Simulation summary

- Lu-Sn compound Lu2Sn [P6_3/mmc]: HSE06 (remark: without LO-TO splitting) highest zone-center phonon 145 cm-1